First-principles data

cubic KLi3I4 (Pm-3m)
functional: PBE+D3(BJ)
formation enthalpy: -1.49 eV per atom